Simulation summary

LDA predicts that a B_Si center (site 2 of 2) in rhombohedral ordered Sn0.25Si0.25Ge0.5 in R3m (substituted fraction x = 1/8) (remark: doubtful: it includes the strain energy of another functional's geometry) has a substitution energy E_sub of 1.16 eV.
RPBE predicts that a Zn_Cd center (4-fold site) in rhombohedral CdSc2O4 in R3m (substituted fraction x = 1/4) (remark: doubtful: it includes the strain energy of another functional's geometry) has a substitution energy E_sub of -0.55 eV.
SevenNet-0 (machine-learned potential) predicts that a Hg_Al center in monoclinic CuAlSi2O6 in C2/c (substituted fraction x = 1/4) has a substitution energy E_sub of 7.11 eV.
r²SCAN predicts that a W_Sc center in CsCl-type ScAl (substituted fraction x = 1/16) has a substitution energy E_sub of 2.09 eV.
SevenNet-0 (machine-learned potential) predicts that a B_Si center (site 2 of 2) in tetragonal HfZrSi2O8 in I-4m2 (substituted fraction x = 1/8) has a substitution energy E_sub of 3.31 eV.
PW91 gives a Sb_Pb center (next to 13 Li and 1 Pb) in orthorhombic Li7Pb2 in Cmmm (substituted fraction x = 1/8) a substitution energy E_sub of -1.16 eV.
rev-vdW-DF2 predicts that a P_S center (next to 3 Mo) in trigonal TiMoS2Te2 in P3m1 (substituted fraction x = 1/8) has a substitution energy E_sub of 1.32 eV.
PET-OMat-S (machine-learned potential) predicts that Sc substituting for Zr in HfZrTiN3 in P3m1 (1 in 4) has a substitution energy E_sub of -0.61 eV.
r2SCAN+rVV10 predicts that a Bi_Pb center in rock-salt PbSe in Fm-3m (substituted fraction x = 1/16) (remark: doubtful: it includes the strain energy of another functional's geometry) has a substitution energy E_sub of 1.17 eV.
GGA-PBEsol gives a Sn_Ga center in alpha-Ga (substituted fraction x = 1/32) a substitution energy E_sub of 0.17 eV.
GGA-PBEsol predicts that Si substituting for Al in α-LiAlO2 in R-3m (under -0.75% of biaxial strain in the (0001) plane ({111} on the underlying cubic axes), 1 in 7) has a substitution energy E_sub of 5.19 eV.
r2SCAN+rVV10 gives an Y_Hf center (site 1 of 2) in orthorhombic Hf2NbTi5Si8 in Pmm2 (substituted fraction x = 1/4) a substitution energy E_sub of 0.10 eV.